Calculated properties

With PBE+D3(BJ), we obtain for Pb substituting for In in InSbTe3 (P-1) (1 in 6) (remark: doubtful) a DOS near EF (about ±0.4 eV) of 0.302 states/eV per atom.
With PBE+D3(BJ), we obtain for P replacing Se (next to 3 Nb) in NbS2Se2W (P3m1, #156) (1/8 substitution) a DOS near EF (about ±0.4 eV) of 0.417 states/eV per atom.
Calculations on a two-dimensional crystal of ordered Zr0.5Ti0.5SeTe with rSCAN yield a DOS near EF (about ±0.4 eV) of 0.267 states/eV per atom.
Calculations on the neutral N vacancy in rocksalt HfN (Fm-3m, #225) (32-atom supercell) with PBEsol yield a DOS near EF (about ±0.4 eV) of 0.322 states/eV per atom.
Calculations on Sn replacing Al in cubic Laves phase Al2Y (1/16 substitution) with PBEsol yield a DOS near EF (about ±0.4 eV) of 0.481 states/eV per atom.
With LDA, we obtain for As replacing Te (next to 1 Mo and 2 Re) in MoReS2Te2 (Imm2, #44) (1/8 substitution) a DOS near EF (about ±0.4 eV) of 0.377 states/eV per atom.
With PBE+D3(BJ), we obtain for a neutral Ge self-interstitial in ordered Ge0.125Sn0.875 (P-43m, #215) (32-atom supercell) a DOS near EF (about ±0.4 eV) of 0.231 states/eV per atom.
With PBEsol, we obtain for C replacing N in NZr (P6_3/mmc, #194) ((0001)-oriented, in-plane biaxial strain of +0.8%, 1 of 18 sites doped) a DOS near EF (about ±0.4 eV) of 0.263 states/eV per atom.
Calculations on Co3NV (P4/mmm, #123) with optB88-vdW yield a DOS near EF (about ±0.4 eV) of 1.229 states/eV per atom, a spin polarisation in the vicinity of the Fermi level of -24.72 % and a largest local magnetic moment (spin contribution) of 0.944 μB.
With PBEsol, we obtain for NbTe6V2 (C2/m, #12) a DOS near EF (about ±0.4 eV) of 0.537 states/eV per atom.
Calculations on C2N2Nb3Zr (P3m1, #156) with LAK yield a DOS near EF (about ±0.4 eV) of 0.343 states/eV per atom.
With PBEsol, we obtain for CoCu3 (Cmcm, #63) a DOS near EF (about ±0.4 eV) of 0.735 states/eV per atom, a spin polarisation in the vicinity of the Fermi level of -55.94 % and a largest local magnetic moment (spin contribution) of 1.548 μB.
With MS2, we obtain for FeInS4Sc (Imma, #74) a DOS near EF (about ±0.4 eV) of 0.359 states/eV per atom, a spin polarisation in the vicinity of the Fermi level of -98.78 % and a largest local magnetic moment (spin contribution) of 3.393 μB.
With MS2, we obtain for O replacing N in CaN2 (I4/mmm, #139) (1/16 substitution) a DOS near EF (about ±0.4 eV) of 0.454 states/eV per atom.
With PBEsol, we obtain for O replacing F in Cs2CuF6 (Fm-3m, #225) (O doping level: 4.17%) (remark: doubtful) a DOS near EF (about ±0.4 eV) of 0.449 states/eV per atom, a spin polarisation in the vicinity of the Fermi level of 49.18 % and a total magnetic moment per cell of 3.786 μB.
With PBE, we obtain for C2TiW (R-3m, #166) a DOS near EF (about ±0.4 eV) of 0.338 states/eV per atom.
With r2SCAN, we obtain for Bi replacing Mo in MoN4Nb2Ti (P-6m2, #187) (1/4 substitution) a DOS near EF (about ±0.4 eV) of 0.509 states/eV per atom.
Calculations on Sn3Ge5 (Amm2) with LDA yield a DOS near EF (about ±0.4 eV) of 0.125 states/eV per atom.
Calculations on a neutral Ga vacancy in SrGa2 (P6/mmm) (24-atom cell) with rev-vdW-DF2 yield a DOS near EF (about ±0.4 eV) of 0.468 states/eV per atom.
With r2SCAN, we obtain for vanadium replacing Ti (site 2 of 2) in ordered Hf0.25Zr0.25Ti0.5N (I-4m2, #119) (1/8 substitution) a DOS near EF (about ±0.4 eV) of 0.443 states/eV per atom, a total magnetic moment per cell of 0.002 μB and a largest local magnetic moment (spin contribution) of 0.000 μB.
Calculations on Co3Hf6NiSi6 (Cm, #8) with r2SCAN yield a DOS near EF (about ±0.4 eV) of 0.622 states/eV per atom and a formation energy referenced to the Cmcm phases of Hf3Co2Si3 and Hf3Ni2Si3 of 1.907 meV atom⁻¹.
Calculations on the neutral N vacancy (site 2 of 3) in ordered Hf0.8Zr0.2N (R-3m, #166) (40-atom supercell) with PBEsol yield a DOS near EF (about ±0.4 eV) of 0.296 states/eV per atom.
Calculations on Bi replacing Te (site 2 of 3) in NiPd5Te6 (P-3m1, #164) (Bi doping level: 5.56%) with LDA yield a DOS near EF (about ±0.4 eV) of 0.564 states/eV per atom.
Calculations on a two-dimensional crystal of ordered Ta0.5Nb0.5WS4 with GFN1-xTB (tight binding) yield a DOS near EF (about ±0.4 eV) of 0.520 states/eV per atom.
Calculations on a neutral Co-on-Ni antisite in Co2NiSi6 (Immm) (36-atom cell) with r2SCAN yield a DOS near EF (about ±0.4 eV) of 0.250 states/eV per atom.
Calculations on Zn replacing Ga in CaGaN (P4/nmm, #129) (Zn doping level: 25%) with PBEsol yield a DOS near EF (about ±0.4 eV) of 0.165 states/eV per atom.
Calculations on neutral antisite Cu on the Y sublattice in B2 CuY (32-atom supercell) with PBEsol yield a DOS near EF (about ±0.4 eV) of 0.707 states/eV per atom.
Calculations on Ge2Ni3PtSi2 (Pm, #6) with r2SCAN yield a DOS near EF (about ±0.4 eV) of 0.308 states/eV per atom.
With PBEsol, we obtain for the neutral Ta vacancy in CNTaTi (R3m, #160) (28-atom supercell) a DOS near EF (about ±0.4 eV) of 0.272 states/eV per atom.
With PBE, we obtain for Sb replacing Si (site 3 of 4) in PdPt3Si4 (Pm, #6) (1/16 substitution) a DOS near EF (about ±0.4 eV) of 0.274 states/eV per atom.
Calculations on Sb replacing As (next to 3 Hf and 6 Ru) in As2Hf3PRu3 (P3, #143) (1/6 substitution) with PBEsol yield a DOS near EF (about ±0.4 eV) of 0.479 states/eV per atom.
Calculations on Mg substituting for In (next to 1 Au, 5 In, 3 Ni and 2 Pd) in Pd2Ni2AuIn5 (Pm) (10% Mg) with PBEsol yield a DOS near EF (about ±0.4 eV) of 0.446 states/eV per atom.